Simulation summary

r2SCAN meta-GGA predicts that PtPdSi₂ (platinum palladium silicide) (P2₁/m, #11) (+3.6% biaxial strain in the (010) plane) has a largest Pd–ligand distance in the first coordination shell of 2.969 Å and a strain perpendicular to the (010) plane of -4.557 %.
SevenNet-0+D3(BJ) (machine-learned potential) gives C₇H₇IO₄ (P1̄, #2) (remark: doubtful: it relaxed to a cell whose proportions differ from the given one's by over 8%; without LO-TO splitting) a top zone-centre optical mode of 3425 cm^-1.
r2SCAN meta-GGA predicts that intermetallic LiZr₄In (Cmmm, #65) has a density of 6.116 g/cc, an avg. NN distance rNN of 3.054 Å, a cell parameter a of 4.301 Å, a lattice constant b of 14.17 Å, a lattice constant c of 4.336 Å and a ⟨d⟩ from the Li site to its 12 NNs of 3.171 Å.
M06-SX predicts that intermetallic Hf₂MnIn (P4/mmm, #123) has a calculated band gap Eg of 0.00 eV.